Simulation summary

[r²SCAN] NaBa4Cu3S4F4 (P-42m, #111), (112) face: surface energy per unit area = 0.42 J/m²
[r²SCAN] Pt7ZnGa4 (P4mm, #99), (102) face: surface energy per unit area = 1.25 J/m²
[r2SCAN+rVV10] NaMgAl13Te20 (P1, #1), (10-1) face: surface energy per unit area = 0.35 J/m²
[r²SCAN] LaNi2Si2 (I4/mmm), (103) surface, no spin: surface energy per unit area = 1.24 J/m²
[r²SCAN] Ca4TaO4 (P4/nmm, #129), (001) face: surface energy per unit area = 0.72 J/m²
[r2SCAN+rVV10] ZnGa2SiAs4 (P-42m, #111), (101) face (remark: may be polar): surface energy per unit area = 0.90 J/m²
[r²SCAN] LiY2CuSe4 (Pmc21, #26), (010) face: surface energy per unit area = 0.40 J/m²
[r²SCAN] MnRhB2 (Amm2), (113) surface: surface energy per unit area = 2.06 J/m²
[r²SCAN] W2Pt4Cu (I4/mmm), (001) surface: surface energy per unit area = 1.71 J/m²
[r²SCAN] Mg8PtCd7Sn16P32 (P-4), (101) surface: surface energy per unit area = 0.76 J/m²
[r²SCAN] Ba2PdO2N (Immm, #71), (001) face: surface energy per unit area = 0.46 J/m²
[r2SCAN+U] Cu2Ga4O7 (C2/m), (511) surface: surface energy per unit area = 1.08 J/m²